Calculated properties

Ga2Al3P2Sb3 (space group R3m) by GGA-PBEsol -> energy of formation -0.2 eV/atom
YMgLa2 (space group Fm-3m) by HSE -> bulk modulus 34 GPa
Li2AuSi (space group F-43m) by r²SCAN -> electron-phonon coupling constant λ 0.454, electrons' mean free path at 300 K 10.65 nm
Au2AgGa2 (space group P-3m1) by HSE (remark: doubtful: it relaxed to a cell whose proportions differ from the given one's by over 8%; without LO-TO splitting) -> top optical phonon 222 cm-1
chalcopyrite ZnSiP2 (space group I-42d), 2.5 GPa by MACE-MPA-0 (machine-learned potential) -> volume 19 Å³/atom
SnSi3O8 (space group P3) by HSE -> highest zone-centre vibration of the computed cell 1235 cm⁻¹
LiIO3 (space group P63), +1.6% biaxial strain in the (0001) plane by HSE -> calculated smallest direct gap 5.278 eV
BeZn5S4Te2 (space group Cm) by GGA-PBEsol -> volume 21 Å³/atom